Computed values

compound & symmetry & method & Ba 5d partial density of states at the Fermi level per eV per Ba atom & Ag 4d partial density of states at the Fermi level per eV per Ag atom & O 2p partial density of states at the Fermi level per eV per O atom \\
\hline
Ba6Ag3O & Cmc21 & r²SCAN & 1.01 & 0.022 & 0.058 \\